DFT results

hafnium tantalum gallium boride (HfTaGaB₃) (Cmcm, #63) by DFT-r2SCAN => B_0 221 GPa